DFT results

HSE06-D3//r2SCAN+rVV10 run on acetylacetone (enol) adsorbed on bare amorphous HfO2, coverage 0.84 per nm², reacted: split into C5H7O2 (on Hf) and H (on O), 1 O-H bond opened (remark: not checked against measurements; one small patch, and a learned potential made the glass; other products may be lower) finished: reactive adsorption energy from the gas (negative if exothermic) = -2.81 eV
HISS run on H_i in a-Ga-Zn-O (Ga:Zn = 2:1), 168-atom sample no. 8, Fermi level at the conduction band minimum, against ½H2 (remark: a learned potential made the glass; not checked against measurements; corrected for the glass's own relaxation) finished: formation energy at the most stable site (charge -1, counting only the hydride at -1) = -0.38 eV
r2SCAN run on amorphous In-Ga-Zn oxide (In:Ga:Zn = 2:3:1), O atom (bonded to 1 In and 2 Ga; 2.47 Å from the defect) at an O vacancy holding one H (charge -1; as H on metal; the missing O was bonded to 2 In and 1 Ga; nearest metals In at 1.6 Å, Ga at 2.4 Å, In at 2.4 Å, Ga at 2.8 Å and Zn at 3.1 Å) (remark: such values missed their lab check; a learned potential made the glass; metals trap two of the electrons, and in HSE06 such forms are almost never as stable as charge +1) finished: quadrupole coupling C_Q of ¹⁷O = 5.79 MHz, field-gradient asymmetry η = 0.52
HSE06 run on silicon, complex of Se at a substitutional site and N at an interstitial site, in its lowest form at each charge finished: change in formation energy at a hydrostatic volume change of -1.5% (charge +1, Fermi level at the valence band top) = 138 meV, change in formation energy at a hydrostatic volume change of +1.5% (charge +1, Fermi level at the valence band top) = -136 meV, change in formation energy at -2% biaxial strain in the (001) plane in the most favourable orientation (charge +1, Fermi level at the valence band top) = 178 meV, change in formation energy at +2% biaxial strain in the (001) plane in the most favourable orientation (charge +1, Fermi level at the valence band top) = -150 meV, change in formation energy at -1% strain under uniaxial stress along [110] in the most favourable orientation (charge +1, Fermi level at the valence band top) = 63 meV, change in formation energy at +1% strain under uniaxial stress along [110] in the most favourable orientation (charge +1, Fermi level at the valence band top) = -101 meV